First-principles data

| formula | symmetry | method | result |
|---|---|---|---|
| InSn | P21/m | DFT-r2SCAN | plasma frequency 8.57 eV; rms Fermi velocity 12.8 ×10⁵ m/s; resistivity times mean free path 9.08 ×10⁻¹⁶ Ω m²; lowest plasma frequency 7.94 eV; highest plasma frequency 8.93 eV; resistivity times mean free path along best axis 8.48 ×10⁻¹⁶ Ω m² |
| Na3AlH6 | Fm-3m | DFT-r2SCAN | gap slope with pressure 122 meV/GPa; calculated gap slope with log volume -3.98 eV; hydrostatic bulk modulus 32.6 GPa |
| triclinic C₂H₈Cl₂N₄O₂Zn | P1̄, #2 | r2SCAN+rVV10 | nearest neighbours (N–H) 1.01 Å; nearest neighbours (C–O) 1.27 Å; nearest neighbours (Zn–O) 1.94 Å; nearest neighbours (Zn–Cl) 2.22 Å |
| tetragonal Y₈BiSb₅ | I4̄, #82 | r2SCAN+rVV10 | shear modulus 35.2 GPa; Young's modulus 90.2 GPa; Poisson ratio 0.28; density 6.48 g/cm³; hydrostatic bulk modulus 68.7 GPa; universal anisotropy index 0.31 |